Calculated properties

GGA-PBE predicts that the (102) surface of BaIr2Ga2 (space group P4/nmm) has a surface energy of 0.89 J m⁻².